DFT results

According to detailed balance with unit sticking on rev-vdW-DF2, AlCl3 on Al/Cu-terminated θ-CuAl2(101) (remark: this method missed its lab check on binding energies) has a log10(k_des/s⁻¹) at 200 °C of 0.1, a log10(k_des/s⁻¹) at 300 °C of 2.8 and a log10(k_des/s⁻¹) at 400 °C of 4.7.